Computed values

When a $\mathrm{V_{Cu}}$[0] center in MnCu$_3$LiSe$_4$ [P-43m, No. 215] (36 atoms/cell) is calculated with r2SCAN, the mean outward shift of the defect site's first shell of neighbours is 0.070 Å and the largest shift of a host atom is 0.086 Å.